Compound, Symmetry, System, Functional, Remark, Result
zinc-blende CdTe, F-43m, "Ru substituting for Cd (Ru_{Cd}), net spin 3 μB at charge +1 and 4 μB at charge 0, in a metastable form at charge +1", HISS + one-dimensional multiphonon theory with HSE06 coupling, "a lower electronic state was found; one charge would lose its carrier to a band; from an extrapolated curve; such values missed their lab check badly, and real capture can be far faster", "direct multiphonon hole capture cross-section at 300 K, charge state 0 2.4e-15 cm²"
HF* → F* + H* on Al/Ru-terminated RuAl(110), -, -, rev-vdW-DF2, -, "transition-state F–H bond length for the bond being broken 1.11 Å; absolute value of the transition-state imaginary frequency, frozen slab 411 cm^-1; q_Bader(ads) at the TS -0.38 e; change in forward activation energy on including zero-point energy -0.11 eV"
wurtzite BeO, P63mc, "interstitial Na, in the lowest form on its migration path", HSE, not checked against measurements, "lowest eigenvalue of the elastic dipole tensor in charge state +1, with the Fermi level at the VBM (positive for lattice expansion) 15.2 eV; intermediate principal double-force moment of the defect (elastic dipole, positive = expansive), charge +1, Fermi level at the top of the valence band 15.6 eV; maximum principal elastic dipole, charge +1, E_F − E_VBM = 0 (positive for expansion) 29.9 eV"
BiSbTe3, P2/m, "Pt on Bi's site, an ordered alloy", DD-RSH-CAM, an unsure finite-size correction; a charge may not be stable; this method missed its lab check on levels, ZPL of the conduction-band-to-defect transition (initial charge state 0) 0.25 eV; reorganisation energy λ for electron capture by a centre of charge 0 0.23 eV; classical barrier for electron capture by multiphonon emission at a center of charge 0 0.00 eV
amorphous ternary oxide containing gallium and zinc in a mole ratio of 1 to 2, -, metal atom (of those within 4 Å) whose 1s level changes most at interstitial H (charge +1), r2SCAN ΔSCF, not checked against measurements; a learned potential made the glass; most sites include a lasting rearrangement of the glass, 1-sigma scatter of the Ga 2p core-electron binding energy shift (ΔCEBE) across 10 sites where the atom concerned is gallium 0.25 eV
I at one Si site 0.6 Å deep in the Si-terminated hexagonal MoSi2(10-11) slab, -, I relaxes off the site, BEEF-vdW on rescaled rev-vdW-DF2 geometries, the same calculation in rev-vdW-DF2 missed its lab check on pure metals, "substitution energy of I for Si (I referenced to gas-phase HI minus ½ H2, Si to solid Si) -0.50 eV; energy change on moving the impurity to this site from an equivalent site 4.5 Å below the surface -5.21 eV"
"ZrO2:Sr,Mo (3.12 and 3.12 cat%, respectively) in the monoclinic P21/c phase", -, "stress-free, one quasi-random Zr30SrMoO64 cell", r2SCAN+rVV10, not checked against measurements, "energy difference from the polar Pca2_1 phase, E − E(Pca2_1) -24.9 meV per formula unit"
"hydroxylated α-Al2O3(0001), with 15.3 bridging OH per nm²", -, "reaction O-H* + O-B(OH)2* → (O)2B(OH)* + H2O (condensation; following O-H* + BCl3 → O-BCl2* + HCl and then O-BCl2* + H2O → O-BCl(OH)* + HCl and then O-BCl(OH)* + H2O → O-B(OH)2* + HCl; the grafted B is bonded to one O of the surface), 1.37 nm² cell", r2SCAN+rVV10, charges from the smooth valence density, "Bader charge Q_B (reacting B, TS) 2.39 e"
amorphous ternary oxide containing gallium and zinc in a mole ratio of 2 to 1, -, "O atom (bonded to 2 Ga and 1 Zn; 2.31 Å from the defect) at interstitial H (charge +1; as a hydroxyl; nearest metals Ga at 2.3 Å, Zn at 2.6 Å, Zn at 2.6 Å, Ga at 3.1 Å and Zn at 3.1 Å)", r²SCAN, "not checked against measurements; a learned potential made the glass; without the cell's charged background, about 0.2 eV higher per unit of positive charge; with the core hole its sign may differ", "O 1s binding energy shift in the initial-state approximation, relative to the O mean in the pristine film -0.03 eV; initial-state ΔBE(O 1s) vs. the same atom without the defect 0.01 eV"
Si dangling bond (backed by three C) with added NH2 near the interface of nitrided SiO2 on the polar faces of 4H-SiC, -, "0.7 Å into the 4H-SiC from interface 1, the Si face, (0001), of 4H-SiC against nitrided SiO2", HISS, one site in one model; a metastable level in HSE06; a lower structure may be missing; the passivant also bonds to other atoms; its rebonding leaves an atom further out short of a bond; its depth differs with its charge; the same calculation in HSE06 missed its lab check, Fermi level above the 4H-SiC VBM at which charge states +2 and +1 have equal formation energy 2.00 eV
gaseous CF3CH2CH3, -, "name: 1,1,1-trifluoropropane", binary-encounter-Bethe (BEB) theory on Hartree-Fock orbitals with an ωB97M-V threshold, not checked against measurements, Maxwellian EII rate coefficient at kT_e = 2 eV 3.4e-17 m³/s; Maxwellian EII rate coefficient at kT_e = 3 eV 4.9e-16 m³/s; Maxwellian EII rate coefficient at kT_e = 5 eV 5.2e-15 m³/s
diamond cubic Si, Fd-3m, "substitutional W dopant (W_{Si}), charge -1, 1 unpaired electron, no free-carrier scattering, 1e20 defects/cm³", r2SCAN + T-matrix and Boltzmann transport, this method missed its lab check on dopants that give free carriers; leaves out scattering by the defect's spin or reorientation; sensitive to a small gap between the defect's levels, lattice thermal conductivity κ_L at 300 K in the mass-only approximation for defect scattering 60.6 W/m-K; LTC at 300 K with the defect modelled solely by changes in interatomic force constants 103 W/m-K
Ti-doped monoclinic Hf0.25Zr0.75O2 (P21/c) with 6.25% of cation sites substituted, -, "stress-free, one quasi-random Zr23Hf7Ti2O64 cell", r2SCAN+rVV10, -, O effective coordination number 3.4; mean O bond length 2.128 Å
low-cristobalite SiO2 (101) facet terminated by single silanols at 4.9/nm², -, "C atom (in C3H9ClSbSiTe; bonded to 3 H and Si; one of 3 alike) of the adsorbed product of the step O-SbCl2* + Te(SiMe3)2 → O-SbCl(Te(SiMe3))* + SiMe3Cl (earlier: SbCl3 binds at O-H and loses Cl as HCl), coverage 0.61 per nm²", HSE06 ΔSCF on r2SCAN+rVV10 geometries, "not checked against measurements; the product may have lower forms; less sure, as electrons probably drifted into a level that the hole pulls down", core-level C 1s binding-energy shift (relative to C bonded to 3 H and Si in gaseous Te(SiMe3)2) -0.32 eV
amorphous phase of In-Ga-Zn-O with 1:3:6 cation stoichiometry, -, "Zn atom (with a share of the trapped electrons; neighbours O at 1.98 and 2.07 Å; H at 1.69 Å; nearest metal Ga at 2.58 Å; 1.67 Å from the defect) at an O vacancy with one H 2.9 Å away (charge -1; as H on metal; the missing O was bonded to 1 Ga and 3 Zn; the metals nearest to the vacant site are Zn at 1.7 Å, Ga at 1.7 Å, Zn at 1.7 Å, Zn at 2.6 Å and Zn at 2.9 Å)", r²SCAN, "such values missed their lab check; a learned potential made the glass; metals trap two of the electrons, and in HSE06 such forms are almost never as stable as charge +1", ⁶⁷Zn quadrupolar coupling constant C_Q 16.7 MHz; EFG asymmetry parameter η 0.61
Ge(100)-2×1 with the dangling bond of every dimer atom saturated by one H, -, "etch step (*Ge)2(*GeH)Ge(CH3) + H2O(g) → (*Ge)2Ge(CH3)(OH) + *GeH2 (H2O breaking the Ge-Ge dimer bond), 1.28 nm² cell", rev-vdW-DF2//r2SCAN+rVV10, r2SCAN+rVV10 missed its lab check on barriers, "E_a (from the adsorbed state) 1.25 eV; relative TS energy (separated reactants = 0) 1.04 eV; backward barrier 0.90 eV; overall reaction barrier, taken as the greatest climb from any state to one after it 1.25 eV"
O vacancy with added N near the amorphous ZrO2/amorphous Al2O3 interface, -, 0.1 Å into the amorphous Al2O3 from interface 1, TASK, one site in one model; the defect moves or rebonds away from this site; includes a wider rearrangement of the stack; an unsure charge correction; its depth differs with its charge; the same calculation in HSE06 missed its lab check, thermodynamic transition level ε(+5/+2) relative to the valence band maximum of amorphous ZrO2 1.10 eV
zinc-blende GaP, -, "Te substituting for P (Te_{P}), charge +1, atom: Ga with 3 P at 2.33 Å and 1 Te at 2.64 Å, 2.6 Å from the defect", r2SCAN ΔSCF, "such values missed their lab check, which had only other elements; one k-point can split like atoms by about 0.3 eV", change in gallium 2p binding energy from its perfect-crystal value 0.52 eV; initial-state term of ΔE_B(Ga 2p) (defective minus perfect crystal) 0.54 eV; core-hole screening component of the gallium 2p XPS chemical shift vs. the defect-free crystal -0.02 eV
surface reaction Zr(CH3)2* + H* → Zr(CH3)* + CH4* on D0₂₃-structured ZrAl3(110) terminated by Al, -, -, rev-vdW-DF2, "this method missed its lab check; the saddle is only one stage's, and another may be higher; DFT didn't follow the whole path", "E_TS − E_IS, with the reactants adsorbed separately as the initial state 0.88 eV"
HfC, Fm-3m, interstitial Mo, r²SCAN, not checked against measurements, "dissolution energy of Mo, referenced to bulk Mo 9.76 eV"
a-Na2Si2O5, -, "reaction Na-O + NH3 → Na-NH2 + H-O of one molecule with one Na-O bond, at one 2.27 Å bond picked for a low transition state, with the attacked Na bonded to 4 O, and the leaving O to 1 Si and 3 Na at angles of 88°, 120° and 139° to the bond", r2SCAN on r2SCAN+rVV10 geometries, the same calculation in r2SCAN+rVV10 missed its lab check on reaction energies; a learned potential made the glass; other bonds change too; the search is unsure in glasses with a metal; includes a lasting rearrangement of the glass, reaction energy relative to the gas-phase molecule and the pristine glass (negative = exothermic) 0.38 eV
gaseous BMe3(SMe2), -, name: (dimethyl sulfide)trimethylboron, G0W0@ωB97X-D3(BJ)//ωB97X-D3(BJ), not checked against measurements, "ionisation energy of occupied level 13, counted from the highest, degenerate levels grouped 20.5 eV; ionisation energy of occupied level 14, counted from the highest, degenerate levels grouped 21.1 eV; ionisation energy of occupied level 15, counted from the highest, degenerate levels grouped 22.4 eV; ionisation energy of occupied level 16, counted from the highest, degenerate levels grouped 23.6 eV; ionisation energy of occupied level 17, counted from the highest, degenerate levels grouped 26.0 eV"
gaseous MoO2H(iPr-amd), -, "name: (N,N'-diisopropylacetamidinato)hydridodioxomolybdenum", ωB97M-V without VV10//ωB97X-D3(BJ), -, net dipole moment 6.92 D
regular Hf-O bond near the interface of amorphous-SiO2-supported orthorhombic HfO2(100), -, "0.6 Å into the orthorhombic HfO2 from interface 1, total charge 0, reaction: Hf-O + H2O → Hf-OH + H-O", r²SCAN, "one path at one site in one model; a route with other bond changes is lower; only H's modes are counted, with one too many at the saddle; not checked against measurements", "ΔZPE of the forward barrier for H -0.017 eV; zero-point vibrational energy (ZPVE) correction to the forward barrier height, deuterium case -0.012 eV; ΔZPE‡_rev (H) -0.001 eV; zero-point energy correction to the reverse barrier for deuterium -0.001 eV; ZPE correction to the reaction energy (H) -0.017 eV; zero-point vibrational energy (ZPVE) correction to the energy of reaction, deuterium case -0.012 eV"